[r2SCAN+rVV10 with HSE06 band edges] film of rhombohedral SrCN₂(011̄2) on trigonal CaMg₂Sb₂(0001): valence offset (film less substrate) = -3.07 eV, conduction offset (film less substrate) = 0.17 eV
[r2SCAN+rVV10 with HSE06 band edges] Cmcm NaAlF4(010) on Cmc21 Ge2ON2(110): valence offset (film less substrate) = -3.12 eV, conduction offset (film less substrate) = 1.72 eV
[r2SCAN+rVV10 with HSE06 band edges] film of orthorhombic Si₂CN₄(100) on cubic ZnAl₂S₄(100): valence offset (film less substrate) = -0.21 eV, conduction offset (film less substrate) = 2.15 eV
[r2SCAN+rVV10] film of tetragonal AlInAs₂(112) [zincblende (110)] on tetragonal AlInP₂(112) [zincblende (110)], coincidence cell 2 (remark: not checked against measurements): valence offset (film less substrate) = 0.48 eV, conduction offset (film less substrate) = -0.19 eV
[r2SCAN+rVV10 with HSE06 band edges] film of tetragonal MgSiAs₂(100) on orthorhombic CsS(011): valence offset (film less substrate) = 0.52 eV, conduction offset (film less substrate) = -0.43 eV
[r2SCAN+rVV10 with HSE06 band edges] film of orthorhombic Ta₃N₅(001) on orthorhombic P(010): valence offset (film less substrate) = -0.85 eV, conduction offset (film less substrate) = 1.00 eV
[r2SCAN+rVV10 with HSE06 band edges] film of cubic GeTe(100) on tetragonal MgSb₂O₆(100): valence offset (film less substrate) = 3.78 eV, conduction offset (film less substrate) = 0.79 eV
[r2SCAN+rVV10 with HSE06 band edges] I-42d AgGaS2(101) on F-43m NbFeSb(100): valence offset (film less substrate) = -0.61 eV, conduction offset (film less substrate) = 0.40 eV